| Crystal | Functional | Remark | Result |
|---|---|---|---|
| Σ65 (11 3 0)[001] symmetric tilt grain boundary in bcc W | r2SCAN | this method missed its lab check | grain boundary energy 2.742 J/m²; excess volume per unit area 0.30 angstrom |
| the Σ41 (443)[1-10] symmetric tilt grain boundary in bcc Ta | r2SCAN | this method missed its lab check | grain boundary energy 1.416 J/m²; excess volume per unit area 0.11 angstrom |
| asymmetric 46.4° grain boundary (12 -11 5)/(16 -3 -5) (Σ29) in CsCl-type RuAl | RPBE | not checked against measurements | grain boundary energy 1.64 J/m² |
| Σ55 (756)[11-2] symmetric tilt grain boundary in bcc Mo | RPBE | the same calculation in r2SCAN missed its lab check | grain boundary energy 1.885 J/m² |